DFT results

## reaction MoCl5* + Al* → MoCl4* + AlCl* on Mo(321) precovered with 5.4 Al per nm², 1.11 nm² cell
rev-vdW-DF2 results
remark: this method missed its lab check on clean surfaces' barriers; the clean surface was searched harder than the layer
ΔETS relative to the clean surface (gas-phase reference for both): 2.11 eV

## reaction TiCpCl3* → TiCpCl2* + Cl* on Si-terminated C54-TiSi2(111) precovered with 7.3 CH3 per nm², 1.36 nm² cell
optB88-vdW//rev-vdW-DF2 results
remark: the same calculation in rev-vdW-DF2 missed its lab check on clean surfaces' barriers; the barrier may be too high, as the path starts above the reactants' lowest state; the surface itself rearranges; counts from the reactant's rearranged layer; the top may be too high, as its layer is in a higher form than the reactant's; may include a further rebuilding of the surface; it binds differently on the clean surface
ΔETS relative to the clean surface (gas-phase reference for both): 0.56 eV

## H abstraction from adsorbed Ru(chd)(CO)3, giving Ru(cyclo[CH2CHCHCHCHCH])(CO)3* and H*, on ruthenium(0001) bearing a CO precoverage of 3.8 nm⁻², 1.59 nm² cell, chd: 1,3-cyclohexadiene
optB88-vdW//rev-vdW-DF2 results
remark: the same calculation in rev-vdW-DF2 missed its lab check on clean surfaces' barriers; it binds differently on the clean surface
ΔETS relative to the clean surface (gas-phase reference for both): 0.37 eV